{"formula": "Ti-for-Cu substitution at the coincidence-site-lattice interface of θ-CuAl2(001) (Al-terminated) and α-quartz SiO2(0001) (O-terminated)", "case": "1 solute per 1.08 nm², 3:5 surface unit cell match, twist angle 15°, SiO2 strain 3.5% and -0.4%", "xc": "r2SCAN", "remark": "not checked against measurements; an idealized interface, with no sites tried inside the SiO2; the partner has distorted; may depend strongly on the coverage; the conductor would break within itself first; the fracture surfaces are metastable; the bare oxygen-rich face may have a lower form", "substitutional-solute segregation energy to the CuAl2 fracture surface from bulk CuAl2 (negative for favorable segregation) [eV]": -0.59}
{"formula": "baddeleyite-type HfO2", "case": "Fe_i, ground-state configuration in each charge state", "xc": "DD-r2SCAN", "remark": "the supercell may bias an open shell's anisotropy; not checked against measurements", "minimum principal component of the elastic dipole tensor, charge state +3, Fermi level at the valence band maximum (positive for expansion) [eV]": 1.4, "second-largest principal value of the elastic dipole tensor Pij at q = +3 with the Fermi level at the valence band edge (positive sign for expansion) [eV]": 9.0, "most positive principal value of the elastic dipole tensor for charge state +3, Fermi level pinned at the VBM (positive for an expansive defect) [eV]": 18.7}
{"formula": "Zn/Zr co-substituted wurtzite AlN with cation-site fractions of 8.33% Zn and 8.33% Zr", "case": "(0001) layer, +2% biaxial strain, one quasi-random Al40Zn4Zr4N48 structure, lowest polarization-inversion path found with no constraint on the path, 48 formula units", "xc": "PBEsol", "remark": "not checked against measurements", "energy barrier to polarisation reversal, ΔEb [meV per formula unit]": 70.5}
{"formula": "magnesium oxide MgO", "sg": "Fm-3m", "case": "As_Mg, neutral charge state, 1 unpaired electron, defect concentration 1 × 10²⁰ cm⁻³", "xc": "HSE06 (partly with r2SCAN force constants) + T-matrix and Boltzmann transport", "remark": "the same calculation in r2SCAN missed its lab check; leaves out scattering by the defect's spin or reorientation", "phonon thermal conductivity degradation (T = 300 K) [%]": 32, "increase in thermal resistivity at room temperature [m K/kW]": 8.4}
{"formula": "hydroxylated (101) face of α-cristobalite SiO2 with 4.9 OH nm⁻² present as single silanols", "case": "band of the O-H stretch of weakly hydrogen-bonded OH bonded to Si (the lower in wavenumber of 2 such; one mode per cell) at the reacting site before the step O-HfI3* + H2O → O-HfI2(OH)* + HI (earlier: HfI4 binds at O-H and loses I as HI), cell area 1.6 nm²", "xc": "r2SCAN+rVV10", "remark": "such values missed their lab check in r2SCAN+rVV10", "harmonic wavenumber [cm-1]": 3712, "harmonic wavenumber with deuterium substituted for hydrogen [cm-1]": 2704}
{"formula": "Si-terminated NbSi2(10-12) with subsurface interstitial N", "case": "most stable subsurface site within 2.15 Å of the surface, 1.0 N per nm²", "xc": "r2SCAN+rVV10 on rescaled rev-vdW-DF2 geometries", "remark": "the same calculation in rev-vdW-DF2 missed its lab check on pure metals", "energy change on absorbing one nitrogen atom from NH3 gas, leaving 3/2 H2 in the gas phase (negative if energy is released) [eV]": 1.07, "ΔE vs. N(ads) [eV]": 1.39}
{"formula": "a regular Si-O bond near the interface of SiO2 on the polar faces of 4H-SiC (model 3)", "case": "0.2 Å into the amorphous SiO2 from interface 1, the Si face, (0001), of 4H-SiC against SiO2, total charge 0, reaction: Si-O + H2 → Si-H + H-O", "xc": "r2SCAN + transition-state theory with a kT/h prefactor", "remark": "one path at one site in one model; not checked against measurements", "lg(kf/s⁻¹), ZPE-corrected, at 125 °C": -13.7, "lg(kf/s⁻¹), ZPE-corrected, at 400 °C": -2.6, "decadic logarithm of the ZPVE-corrected rate constant of the reverse reaction in s⁻¹ at 125 °C": -8.8, "decadic logarithm of the ZPVE-corrected rate constant of the reverse reaction in s⁻¹ at 400 °C": 0.3}
{"formula": "Hf(CH3O)(MeCp)2(CH3) adsorbed on Hf/N-terminated HfN(100)", "xc": "r2SCAN+rVV10//rev-vdW-DF2", "remark": "the same calculation in rev-vdW-DF2 missed its lab check", "energy of adsorption (negative = exothermic) [eV]": -2.85, "E_form using solid Hf and CH4, H2O and H2 gases as references [eV]": 9.94}